Calculated properties

Calculations on atomic I adsorbed on Ru(0001) precovered with 1.3 hfac per nm² (1.59 nm² cell, hfac: hexafluoroacetylacetonate) with rev-vdW-DF2 yield a net charge of the adsorbed species by Bader analysis of -0.09 e, a ΔΦ_ads of -0.20 eV and a largest harmonic frequency of the adsorbed species of 133 cm^-1. With r2SCAN molecular dynamics, we obtain for the recoil ejection of SiHCl2 from the surface of (100)-oriented Si0.5Ge0.5 (2×1 reconstruction, starting termination of one H per dimer atom, subsequent HCl uptake of 4.9 nm⁻²) (1.22 nm² cell, 0 K, initial velocity along the outward normal given to the whole SiHCl2 unit, which is anchored by 1 Si-Ge bond and whose Si sits 2.42 Å below the top atom) (remark: not checked against measurements) an estimated outward kinetic energy of the ejected SiHCl2 after a recoil of 3.079 eV of 0.22 eV and an estimated outward kinetic energy of the ejected SiHCl2 after a recoil of 3.73 eV of 0.90 eV. Calculations on an extra oxygen atom in an interstitial position near the boundary between HfO2 (amorphous) and WS2 (monolayer) (0.3 Å into the monolayer WS2 from interface 1, bonded to 3 Hf at charge +1, bonded to 3 Hf at charge -2) with HSE06+D3(BJ) (remark: one site in one model; a metastable level; its depth differs with its charge; this method missed its lab check; includes rebonding) yield a vertical trap level above E_V of monolayer WS2 for charge -1 to -2 of 1.82 eV, a structural relaxation energy after vertical charging, q = -1 to q = -2 of 1.59 eV and a mass-weighted displacement ΔQ between charge states -1 and -2 of 8.5 amu^½ Å. With r2SCAN with HSE06 band edges, we obtain for substitutional vanadium on the Ta site in ferroelectric LiTaO3 (R3c) (under the most favourable growth conditions for the dopant, Δμ_V = -6.2 eV and Δμ_Ta = -8.15 eV relative to the elemental phases) (remark: not checked against measurements) an E_f(q = -3, E_F = E_VBM) of 12.40 eV and a defect formation energy at mid-gap of 0.67 eV. With optB86b-vdW on r2SCAN geometries, we obtain for Ge migration by the vacancy mechanism in MoP (P-6m2) (on Mo's site, paired with a vacancy of Mo) (remark: not checked against measurements; a structure wasn't relaxed in its final electronic state; an upper bound; activation energies built on it missed their lab check) a barrier to migration parallel to the (001) plane of 3.80 eV, an upper-bound activation energy for migration in three dimensions of 4.80 eV and an energy of the highest solute–vacancy exchange transition state above the lowest-energy solute–vacancy pair of 3.81 eV. With PBEsol ΔSCF on r2SCAN geometries, we obtain for the Zr_Sc–Zr_Sc center in cubic Sc2O3 (Ia-3) (charge 0, on the Sc site with 6 O at 2.08 to 2.16 Å, atom: Sc with 6 O at 2.08 to 2.32 Å, 3.4 Å from the defect) (remark: such values missed their lab check, which had only other elements; less sure, as charge may have moved towards the hole) a Sc 2p binding energy shift with respect to the corresponding site in the pristine bulk of -1.27 eV and a Sc 2p BE shift referenced to the mean over Sc sites in the pristine host of -1.29 eV. Calculations on the reaction Al* + F* + H2O(g) → Al(OH)* + HF(g) at a top Al atom (originally bonded to 3 F and 3 O) on fluorinated α-Al2O3 (0001) surface with an F coverage of 10.2 nm⁻² (with surface reconstruction, 1.37 nm² surface cell) with ωB97M-V//r2SCAN+rVV10 (remark: not checked against measurements; the surface has many rebuilt forms, and lower ones may exist) yield a reaction energy for uptake of the ligand of -0.21 eV. With GGA-PBEsol, we obtain for the band of the Hf-O stretch of OH bonded to Hf (mixed with the bend of OH bonded to Hf; the 2nd highest in wavenumber of 3 such; one mode per cell) at the reacting site before the step Hf-O-H* + TiCl4 → Hf-O-TiCl3* + HCl (earlier: HfCl4 binds at O-H and loses Cl as HCl, then H2O replaces the grafted group's Cl with OH, releasing HCl (three times)) on hydroxylated α-cristobalite SiO2(101) (single silanols, 4.9 OH/nm²) (cell covering 1.6 square nanometres) an average length of the stretching bonds of 1.993 Å. With r²SCAN, we obtain for the La_Hf–Cu_i center in monoclinic HfO2 (q = 0) (remark: such values missed their lab check) an initial-state O 1s BE shift vs. pristine bulk (one atom, 5.7 Å from defect center) of -0.21 eV. With LAK on r2SCAN geometries, we obtain for an O atom (bonded to 3 In and 1 Ga at 1.83 to 2.26 Å) (the higher in coupling of 2 such) in amorphous In-Ga-O with In:Ga = 2:1 (pristine structure from quench run 3) (remark: such values missed their lab check; a learned potential made the glass) a nuclear quadrupole coupling constant C_Q of ¹⁷O of -1.37 MHz. With PBEsol on HSE06 geometries, we obtain for Ge on Al's site next to Ti on Al's site in wurtzite AlN (P63mc) (charge +1, spin 1/2, about Cs symmetry, nucleus: Ti with 4 N at 1.95 to 2.11 Å, part of the defect and with the most spin) (remark: transition-metal guests' couplings missed their lab check; much of the isotropic part may be the PAW potential's error; the orbital term is left out, and may be large) an A_iso(⁴⁷Ti) of 26.3 MHz. With r2SCAN+rVV10, we obtain for In_3 on a bare (110)-oriented rutile TiO2 substrate (most stable of the structures adsorbed flat) (remark: depends on the slab's thickness) a r_min(In-In) within the cluster of 3.89 Å, a shortest distance to a surface O atom of 2.30 Å, a net Bader charge of the cluster of 2.29 e, a Σm_Hirshfeld over the cluster atoms (spin only) of 0.0 Bohr magnetons and a cluster adhesion energy referenced to the unrelaxed gas-phase cluster in its supported shape (positive means bound) of 5.62 eV. With r2SCAN with semicore states, we obtain for an In atom (bonded to 6 O at 2.03 to 2.51 Å) in amorphous In-Ga-O with In:Ga = 3:1 (pristine structure from quench run 7) (remark: such values missed their lab check, which had only other elements; a learned potential made the glass; the sign means little, as η is near 1) a ¹¹⁵In quadrupolar coupling constant C_Q of -362 MHz. Calculations on an H-occupied O vacancy in amorphous In-Sc oxide with In:Sc = 5:1 (mean over sites, E_F = E_c, versus ½O2 and ½H2) with HSE (remark: a learned potential made the glass; not checked against measurements; some of its traps are shallow in r2SCAN, and may ionise in a larger cell; at some sites another trap is over 1 eV lower) yield a defect formation energy E^f[X^q] for q = -1 of 4.86 eV. With HISS, we obtain for O-vacancy defect in an a-In-Ga-O film composition of In:Ga = 1:5 (atomic) (remark: a learned potential made the glass; not checked against measurements) a standard deviation of the (+2/0) charge transition level over sites, after any downhill hop in each charge state of 0.29 eV. Calculations on the aqueous-phase oxidation of Si(OH)F-Si at its Si-Si bond (edge site, H-passivated Si10 cluster, (100) model) by H2O2 with F⁻ (stepwise oxidation mechanism, with 3 additional explicit waters, etchant as a preformed complex at 1 M) with r2SCAN-D4/SMD//B3LYP-D4 (remark: this method missed its lab check; the change with temperature is unreliable) yield a log10 of the Eyring rate constant per bond (s⁻¹) at 80 °C and 1 M preassociated etchant of 7.7. Calculations on a Mo atom (bonded to 6 C, and to Ga of the surface) of intact adsorbed Mo(CO)6 on pristine GaN (10-10) facet (adsorption density 1.01 nm⁻²) with r2SCAN ΔSCF on r2SCAN+rVV10 geometries (remark: its lab check passed, but had no case like this; its calibration, in a metal, may not carry over; less sure for a transition metal in a compound) yield a Mo 3d5/2 binding energy (referenced to the vacuum level of the adsorbate-free surface, calibrated to one measured line) of 233.96 eV. With r²SCAN, we obtain for the Sn_In–V_In center in bixbyite In2O3 (6-fold O-coordinated In site (mean distance 2.18 Å) and 6-fold O-coordinated In site (mean distance 2.19 Å), total magnetic moment 1 μB for q = -1 and 0 μB for q = -2, metastable configuration for q = -2) (remark: one charge is never the lowest (negative U); the host also self-traps holes; such energies were too low in their lab check) an E_em^vert (h⁺ capture, initial q = -2) of 0.54 eV. Calculations on a single Ir adatom at an A step (with a square microfacet) of Au(111) with transition-state theory on RPBE with r2SCAN+rVV10's prefactor (remark: the same calculation in r2SCAN+rVV10 missed its lab check on barriers; the adatom is metastable, as it's lower once it enters or rearranges the surface) yield an interlayer mass-transport rate per path, hopping mechanism, downward, at 25 °C of 30 s⁻¹, an interlayer mass-transport rate per path, hopping mechanism, downward, at 100 °C of 4700 s⁻¹, an interlayer mass-transport rate per path, hopping mechanism, downward, at 250 °C of 1.5e+06 s⁻¹ and an interlayer mass-transport rate per path, hopping mechanism, downward, at 400 °C of 3.8e+07 s⁻¹. With HSE06 on r2SCAN geometries, we obtain for undissociated screw dislocation with interstitial F at its core, in GaAs (F-43m) (Burgers vector 1/2⟨110⟩, line along ⟨110⟩, core structure: glide set, reconstructed with a double period, one defect per 16.0 Å of line) (remark: not checked against measurements) a most stable charge state at the dislocation core with the Fermi level at mid-gap of 1 e, an equilibrium charge state q in the bulk for E_F = E_VBM + E_g/2 of -1 e and a bulk defect level (+1/-1) above E_v of 0.23 eV. Calculations on the reaction Ir(EtCp)(chd)(g) + 39/2 O3(g) → Ir(s) + C6H6(g) + 7 CO2(g) + 39/2 O2(g) + 11/2 H2O(g) (chd: 1,3-cyclohexadiene) with RPBE//rev-vdW-DF2 (remark: this method missed its lab check, putting depositions too far uphill) yield an electronic energy change of the reaction, ΔE of -69.64 eV, a reaction free energy at 200 °C with each gas at 1 bar of -78.08 eV, a reaction free energy at 300 °C with each gas at 1 bar of -79.90 eV and a reaction free energy at 400 °C with each gas at 1 bar of -81.68 eV. Calculations on an O atom (bonded to 2 Al at 1.73 to 1.76 Å with an angle of 116°; 3.5 Å from the defect's centre; 1.7 Å into the amorphous Al2O3 from the interface) at an O dangling bond (backed by two Al) (charge +1; 0.1 Å into the amorphous Al2O3 from the interface) in a stack of 1L MoS2 covered by amorphous Al2O3 with HSE06 ΔSCF on HSE06+D3(BJ) geometries (remark: atoms' shifts narrowly missed their lab check; one small model of the interface; includes a wider rearrangement of the stack; atoms move off their sites; the defect has rebonded away from its first site) yield an O 1s binding energy shift relative to the average inside the defect-free amorphous Al2O3 of -1.13 eV. Calculations on gaseous PO(OH) (name: hydroxooxophosphorus) with binary-encounter-Bethe (BEB) theory on G0W0 levels//ωB97X-D3(BJ) (remark: this method missed its lab check) yield a peak electron-impact TICS of 6.34 Å². With GGA-PBEsol, we obtain for migration of the Pd interstitial in alpha-quartz GeO2 (P3121) (path: the lowest for long-range travel along one line, charge 0) (remark: not checked against measurements) a migration barrier of 0.55 eV.